First-principles data

Formula; Symmetry; Case; Functional; Surface energy [J/m2]
orthorhombic La3Pd4Si4; Immm; (100)-oriented surface, La3Pd4Si4-terminated, with La3Pd4Si4 beneath; r²SCAN; 1.38
monoclinic La4Pd10In21; C2/m; (20-1)-oriented surface, In-terminated, with In and La beneath; r²SCAN; 1.01
tetragonal ordered In0.75Ga0.25Sb; I-42m; (001)-oriented surface, terminated by half a layer of In, with 2 Sb beneath; r2SCAN+rVV10; 0.73
hexagonal Ba3N; P6_3/mcm; (21-30)-oriented surface, terminated by half a layer of N, with Ba beneath; r2SCAN+rVV10; 0.35
Ni3Mo2O8(SeO3); P-1; (010) surface, ending in half a plane of O over Se; r2SCAN+U; 0.61
monoclinic Sr3AlN3; P2_1/c; (001)-oriented surface, Sr-terminated, with N beneath; r²SCAN; 0.93
tetragonal double perovskite Sr2ZnWO6; -; (101)-oriented surface, terminated by half a layer of Zn, with O beneath; r²SCAN; 1.06
hexagonal Zr2Fe3Ge; P6_3/mmc; (10-12)-oriented surface, Zr-terminated, with 2 Fe, Zr and Fe beneath; r²SCAN; 2.22
hexagonal MoAl5; P6_322; (11-20)-oriented surface, terminated by 3 Al, with Mo2Al4 beneath; r²SCAN; 1.54
Ba2FeO3F; P4/nmm; (102) surface, ending in half a plane of O over Fe, half a plane of Ba, O, half a plane of O and F; r2SCAN+U; 0.84
TiW7; P4/mmm; (101) surface, ending in half a plane of TiW over 2 W; r²SCAN; 3.78
hexagonal SmAuGe; P6_3mc; (10-10)-oriented surface, terminated by half a layer of Sm, with AuGe beneath; r²SCAN; 1.45